At the PBEsol (partly with r²SCAN force constants) + T-matrix and Boltzmann transport level, Re replacing Si (ReSi) in 4H-silicon carbide (4H, Si(h) site, charge state +1, 2 unpaired electrons, free-carrier scattering neglected, defect concentration 1×10²⁰ cm⁻³, directionally averaged) (remark: the same calculation in r2SCAN missed its lab check on dopants that give free carriers; the defect's scattering is probably a little low; leaves out scattering by the defect's spin or reorientation; from a small supercell, whose images affect the defect strongly) shows a phonon thermal conductivity at 300 K with defect-induced force-constant changes but no mass difference of 296 W/mK.